Simulation summary

HSE06 gives arsenic incorporated on the selenium sublattice (As_Se) in ordered PbS0.25Se0.25Te0.5 in No. 166 (1 in 4) a theoretical widest gap near the Fermi level of 0.586 eV and a theoretical gap between filled and empty levels of 0.000 eV.
PBEsol+D3(BJ) predicts that a neutral Sn vacancy (3-fold site) in PbSn2ZnS4 in Cm (32-atom cell) has a theoretical widest gap near the Fermi level of 0.533 eV and a theoretical gap between filled and empty levels of 0.533 eV.
HSE06 gives hexagonal WSi2 in P6222 a theoretical widest gap near the Fermi level of 0.439 eV and a theoretical gap between filled and empty levels of 0.439 eV. In experiments on WSi2 (hexagonal, P6222), the band gap is 0.4 eV (film, thermal gap from intrinsic region above 800 K, metastable phase, sheet resistivity vs temperature).
r2SCAN+D4 predicts that Cd3Zn3S2Se4 in No. 156 has a theoretical widest gap near the Fermi level of 1.304 eV and a theoretical gap between filled and empty levels of 1.304 eV.